Calculated properties

According to r²SCAN, La₂NiP in P2₁/m has a formation enthalpy of -0.94 eV per atom.

According to r²SCAN, Ti₅MnCo₆ in Immm has a formation enthalpy of -0.41 eV per atom.

According to r²SCAN, Tl₂PbBi in P4mm has a formation enthalpy of -0.01 eV per atom.

According to r²SCAN, CeNi₅B₂ in Immm has a formation enthalpy of -0.39 eV per atom.

At the r²SCAN level, Cd₄Te₃Se in Pmm2 shows a formation enthalpy of -0.61 eV per atom.

According to r²SCAN, Zr4CuGe in P4/mcc has a formation enthalpy of -0.43 eV per atom.

According to r2SCAN+rVV10, Cs₈Hf₄Se₁₁ in C2 (no spin) has a formation enthalpy of -1.51 eV per atom.

According to r²SCAN, Tb₃Ni₄As₄ in Immm has a formation enthalpy of -1.05 eV per atom.